Within r²SCAN+rVV10, NiP2Se7 (space group P-3m1) is found to have a formation energy of 0.05 eV/atom.
Within r2SCAN, WCu₃ (space group P1̄, triclinic) is found to have a formation energy of 0.07 eV/atom.
Within r2SCAN, La₂ZrO₅ (space group R3m, rhombohedral) is found to have a formation energy of -3.72 eV/atom.
MnBe (space group P4/mmm, tetragonal) (spin-unpolarized) was studied in r2SCAN, where its formation energy equals 0.25 eV/atom.
Within r2SCAN, Mn₂ZnGaGe₂ (space group P4mm, tetragonal) is found to have a formation energy of -0.10 eV/atom.
Lu₃Co₁₃B₂ (space group Cmmm, orthorhombic) was studied in r2SCAN, where its formation energy equals -0.19 eV/atom.
Sn₂GeAs₄ (space group P4̄2c, tetragonal) was studied in r²SCAN+rVV10, where its formation energy equals -0.04 eV/atom.
Zr₂PtSb₃ (space group P4̄m2, tetragonal) was studied in r²SCAN+rVV10, where its formation energy equals -0.72 eV/atom.
BiSnGeO₅ (space group P1, triclinic) was studied in r²SCAN+rVV10, where its formation energy equals -1.67 eV/atom.
Si₂S₅ (space group Cmcm, orthorhombic) was studied in r²SCAN+rVV10, where its formation energy equals -0.53 eV/atom.
PdTe4 (space group R-3m) was studied in r²SCAN+rVV10, where its formation energy equals -0.12 eV/atom.
Within r²SCAN+rVV10, Bi₂NiS₅ (space group P2/m, monoclinic) is found to have a formation energy of -0.36 eV/atom.